Mg2AgGaTe3Se (Cm); PBEsol; formation energy: -0.58 eV per atom
tin (#223); r2SCAN (remark: doubtful: the k-mesh, or the interpolation on it, may be too coarse); density of states within about 0.2 eV of the Fermi level: 0.570 states/eV per atom